{"compound": "zinc-blende InP", "space_group": "F-43m", "system": "S on P's site next to interstitial H, in its lowest form at each charge", "method": "HSE06 hybrid DFT", "remark": "the pair may not be bound", "(+2/0) charge transition level above the VBM at -1.5% hydrostatic volume change [eV]": 0.788, "(+2/0) charge transition level above the VBM at +1.5% hydrostatic volume change [eV]": 0.867, "defect level (+2/0) above Ev with +2% biaxial strain in the (001) plane, in the energetically preferred orientation [eV]": 0.761, "(+2/0) charge transition level above the VBM at -1% strain under uniaxial stress along [110], most favorable defect orientation [eV]": 0.769, "(+2/0) charge transition level above the VBM at +1% strain under uniaxial stress along [110], most favorable defect orientation [eV]": 0.813}
{"compound": "bilayer of GaSe-type Ga2SeTe (Se-Ga-Ga-Te from the bottom) on ZrSe2 in AbC BaaB stacking", "system": "sites lettered from the bottom, anions in capitals, strained to a common lattice", "method": "DFT-LDA", "remark": "not checked against measurements; rough, as the gap is nearly or fully closed", "VBM relative to the vacuum level above [eV]": -4.878, "CB edge position vs. top vacuum level [eV]": -4.879}
{"compound": "monoclinic gallium sesquioxide", "system": "F-Fe pair (F_{O}–Fe_{Ga}), charge 0, spin 2, on the O site with 3 Ga at a mean 1.91 Å and the Ga site with 6 O at a mean 2.00 Å, about C1 symmetry, nucleus: F with 2 Ga at 1.90 to 2.13 Å and 1 Fe at 2.26 Å, part of the defect, 2.26 Å from the atom with the most spin", "method": "r2SCAN on HSE06 geometries", "remark": "in a test radical the isotropic part was over 25% off the all-electron value", "isotropic ¹⁹F hyperfine coupling constant [MHz]": 70.4, "axial component b of the fluorine-19 hyperfine interaction (A∥ = a_iso + 2b) [MHz]": 13.3}
{"compound": "amorphous indium-zinc oxide (1:5 In:Zn)", "system": "O atom (bonded to 1 In and 3 Zn; 3.98 Å from the defect) at interstitial H (charge -1; as H on metal; nearest metals In at 1.8 Å, Zn at 1.8 Å, Zn at 2.8 Å, Zn at 2.9 Å and Zn at 3.0 Å)", "method": "HSE06 on r2SCAN geometries", "remark": "such values missed their lab check; a learned potential made the glass; usually not the lowest form at this charge", "¹⁷O quadrupolar coupling constant C_Q [MHz]": -2.50}
{"compound": "AlSb (F-43m) with Cd on 1.56% of the Al sites (2.7×10²⁰ cm⁻³)", "system": "periodic array of neutral dopants, at the undoped r2SCAN+rVV10 lattice, no spin-orbit coupling", "method": "TASK on r2SCAN geometries", "remark": "the same calculation in HSE06 missed its lab check", "optical (conductivity) effective mass of holes [m₀]": 0.434, "intraband plasma frequency [eV]": 0.922}
{"compound": "pristine Si(001)(2×1)", "system": "gain peak (mostly the scissor of NH2 bonded to Ge) in the infrared difference spectrum (after less before, reacting groups only, field normal to the surface, 20 cm-1 line width) of the step NH3(g) → NH2* + H* (at neighbouring atoms of two dimers in one row (bare Ge and bare Ge)), 2.4 nm² cell", "method": "r2SCAN+rVV10", "remark": "the product may have lower forms", "harm. freq. [cm^-1]": 1554}
{"compound": "antiferrodistortive strontium titanium trioxide", "system": "Hg at the Ti position (Hg_{Ti}), charge -1, spin 1/2, about C1 symmetry, nucleus: O with 1 Ti at 1.91 Å, 1 Hg at 2.09 Å and 4 Sr at 2.56 to 3.04 Å, 2.09 Å from the atom with the most spin, mean of 2 alike", "method": "HSE06 hybrid DFT", "remark": "this charge is never the stable one; some of the distortion may be the host's own", "¹⁷O principal hyperfine coupling constant (smallest in magnitude) [MHz]": -25.7, "intermediate-magnitude principal value of the ¹⁷O hyperfine tensor [MHz]": -25.8, "principal component of A(¹⁷O) with the largest absolute value [MHz]": -112, "core-polarisation term of the isotropic ¹⁷O HFCC [MHz]": 24.6}
{"compound": "amorphous gallium-zinc oxide (1:1 Ga:Zn)", "system": "Ga atom (bonded to 4 O; 2.71 Å from the defect) at an O vacancy holding one H (charge -1; as H on metal; the missing O was bonded to 2 Ga and 1 Zn; nearest metals Ga at 1.2 Å, Ga at 1.8 Å, Zn at 2.1 Å, Ga at 3.4 Å and Ga at 3.7 Å)", "method": "LAK on r2SCAN geometries", "remark": "such values missed their lab check; a learned potential made the glass; metals trap two of the electrons; the sign means little, as η is near 1", "⁷¹Ga QCC (C_Q) [MHz]": -23.8}
{"compound": "the aqueous cleavage of the Si-O bond of Si(OSiH3)2F-OSiH3 (a cluster model of SiO2) by acid hydrolysis with H3O⁺", "system": "3 further explicit waters, etchant at 1 mol/L, associative path", "method": "B3LYP-D4/C-PCM", "remark": "this method missed its lab check; probably too high, as the hydronium must stay beside the bond", "Gibbs energy change at 25 °C on going from the structure at the foot of the ωB97M-V barrier to the one at its top [kJ mol⁻¹]": 100.0}
{"compound": "α-quartz SiO2(0001) with 9.7 geminal silanols per nm²", "system": "etch step (*O)2Si(OH)2 + HF(g) + MeOH(g) → (*O)2SiF(OH) + CH3OH(g) + H2O(g) (HF replacing OH, with MeOH as the proton's relay), 1.44 nm² cell", "method": "transition-state theory on r2SCAN+rVV10", "remark": "this method missed its lab check on barriers; the products lie above the transition state", "log10 of the rate constant (s⁻¹) from the adsorbed state at 25 °C": 0.9, "log10 of the rate constant (s⁻¹) from the adsorbed state at 250 °C": 5.8, "log10 of the rate constant (s⁻¹) from the adsorbed state at 600 °C": 8.4}
{"compound": "ZnS", "space_group": "F-43m", "system": "Te on S's site at the intrinsic stacking fault on (111), charge 0", "method": "r2SCAN meta-GGA", "remark": "not checked against measurements", "segregation energy at the site closest to the fault plane (negative = bound) [eV]": -0.003, "minimum segregation energy among sites near the fault, negative if attractive [eV]": -0.005, "change in fault energy per 1% of sites, estimated for a dilute random solid solution [mJ/m²]": 0.2}
{"compound": "amorphous indium-zinc oxide (1:3 In:Zn)", "system": "O atom (bonded to 1 In and 3 Zn; 3.59 Å from the defect) at an O vacancy (charge +2; the missing O was bonded to 2 In and 1 Zn; nearest metals In at 2.4 Å, In at 2.4 Å, Zn at 2.7 Å, Zn at 3.0 Å and Zn at 3.4 Å)", "method": "HSE06 on r2SCAN geometries", "remark": "such values missed their lab check; a learned potential made the glass", "¹⁷O quadrupolar coupling constant C_Q [MHz]": -2.92}
{"compound": "bare monoclinic ZrO2(001)", "system": "surface Zr atom (bonded to 5 O, and to S of the adsorbate; 0.8 Å below the adsorbate-free surface's top heavy atom) beside reacted EtSH (split into C2H5S (on Zr) and H (on O)), coverage 0.93 per nm²", "method": "r2SCAN+rVV10", "remark": "the surface is metastable, as it has a lower form; other products may be lower", "shortest Zr–O bond [Å]": 2.03, "maximum bond distance r_max(Zr–O) [Å]": 2.31, "length of the Zr-S bond to the adsorbed species [Å]": 2.68}
{"compound": "HfZrO4", "space_group": "Pc", "system": "Y on Hf's site, polar orthorhombic phase, Hf and Zr in alternate (001) planes, charge +1, spin 1, about C1 symmetry, nucleus: Y with 7 O at 2.15 to 2.40 Å, part of the defect, 4.63 Å from the atom with the most spin", "method": "PBEsol on HSE06 geometries", "remark": "a lower, rearranged state exists; the defect's images may have set the spin's place", "atomic spin population (Voronoi partitioning) [electrons]": 0.003}
{"compound": "amorphous indium-zinc oxide (5:1 In:Zn)", "system": "In atom (bonded to 5 O; 3.37 Å from the defect) at an O vacancy holding one H (charge +1; as H on metal; the missing O was bonded to 2 In and 1 Zn; nearest metals Zn at 1.9 Å, In at 2.2 Å, In at 2.5 Å, Zn at 3.2 Å and In at 3.2 Å)", "method": "r2SCAN meta-GGA", "remark": "such values missed their lab check, which had only other elements; a learned potential made the glass", "¹¹⁵In C_Q [MHz]": -217, "EFG tensor asymmetry": 0.72}
{"compound": "cubic Y2O3", "space_group": "Ia-3", "system": "Ca on Y's site next to Si on Y's site, charge -1, spin 1/2, on the Y site with 6 O at a mean 2.28 Å and the Y site with 6 O at a mean 2.28 Å, about C1 symmetry, nucleus: Y with 6 O at 2.22 to 2.68 Å, 3.89 Å from the atom with the most spin", "method": "DD-PBE0 on HSE06 geometries", "remark": "hardly checked against measurements for such a metal; this charge is never the stable one; the orbital term is left out, and may be large; the isotropic part lacks core polarization", "⁸⁹Y isotropic hyperfine coupling constant [MHz]": -62.9, "⁸⁹Y uniaxial hyperfine constant (A∥ − a_iso)/2 [MHz]": -5.12}
{"compound": "V_O with 2 added F near the m-HfO₂(001)/a-SiO₂ interface", "system": "6.2 Å into the amorphous SiO2 from interface 1", "method": "HSE06 hybrid DFT", "remark": "one site in one model", "total spin magnetization in charge state 0 [μB]": 0.00}
{"compound": "HfO2", "space_group": "Pca21", "system": "Si on Hf's site next to Zr on Hf's site, charge -1, spin 1/2, about C1 symmetry, nucleus: O with 1 Zr at 2.08 Å and 2 Hf at 2.08 to 2.19 Å, 2.56 Å from the atom with the most spin", "method": "DD-PBE0 on HSE06 geometries", "remark": "the electron may be partly the host's own", "¹⁷O A_iso [MHz]": -24.8, "electron–nuclear dipolar coupling constant T for ¹⁷O (A∥ = A_iso + 2T) [MHz]": -3.43, "oxygen-17 quadrupole coupling constant (QCC) [MHz]": 1.44, "atomic spin population (Voronoi partitioning) [electrons]": 0.035}
{"compound": "Zn and W co-doped wurtzite GaN (37.5% and 12.5% of cation sites, respectively)", "system": "stress-free, one quasi-random Ga24Zn18W6N48 cell, lowest unconstrained path found for polarization reversal in 48 formula units", "method": "DFT-LDA", "remark": "not checked against measurements; a structure has almost no gap, so the k-mesh may be too coarse", "activation barrier for ferroelectric switching [meV per formula unit]": 76.9}
{"compound": "N on O's site with added H near the interface of amorphous Al2O3 on amorphous InGaZnO4", "system": "2.7 Å into the amorphous InGaZnO4 from interface 2", "method": "TASK", "remark": "one site in one model; one charge is only metastable; the glass itself may hold the carrier; the passivant doesn't stay bonded at the defect; includes a wider rearrangement of the stack; an unsure charge correction; its depth differs with its charge; the same calculation in HSE06 missed its lab check", "ε(+4/+3) − E_VBM, a-InGaZnO₄ [eV]": -0.03}
{"compound": "reaction Ru(EtCp)2* + H* → Ru(EtCp)* + EtCpH* on Al-terminated RuAl(100) precovered with 13.6 H per nm²", "system": "1.61 nm² cell, EtCpH: 1-ethylcyclopentadiene", "method": "optB88-vdW//rev-vdW-DF2", "remark": "the same calculation in rev-vdW-DF2 missed its lab check on clean surfaces' barriers; only an estimate, as no saddle converged; it binds differently on the clean surface; the clean surface's cell may differ in width; the clean surface's value is doubtful", "ΔETS relative to the clean surface (gas-phase reference for both) [eV]": -1.52}
{"compound": "a single Ir adatom on monolayer WS2", "method": "r2SCAN+rVV10", "shortest distance to an S atom at the most stable adsorption site [Å]": 2.22, "height h at the preferred adsorption site, above the top atom of the clean surface [Å]": 1.14, "Bader charge in the most favourable adsorption site [e]": 0.15, "abs(μ_spin) on the adatom (Hirshfeld, lowest site) [μB]": 0.63}
{"compound": "O vacancy near the interface of ZrO₂ on SiO₂ on Si(001)", "system": "1.7 Å into the amorphous SiO2 from interface 3, the second interface of SiO2 with ZrO2, at a site bonded to 2 Si", "method": "HSE06 hybrid DFT", "remark": "one site in one model; this method missed its lab check", "isotropic Si-29 hyperfine coupling constant of the atom with the largest spin density, charge state +1 [MHz]": -1108.7}
{"compound": "formation of the [Ag(C₂O₄)(H₂O)₂]⁻ anion by H⁺ release from aqueous [Ag(C₂HO₄)(H₂O)₂]", "system": "ligand, in any protonation state: oxalate", "method": "DLPNO-CCSD(T)/CBS//B3LYP-D4 plus ωB97M-V/SMD solvation with no outer waters and a literature proton hydration energy", "remark": "the same calculation in ωB97M-V/SMD missed its lab check; the method's mean absolute error on like measurements is 4.4 log units", "acid dissociation constant (pKa) at 25 °C": 5.5}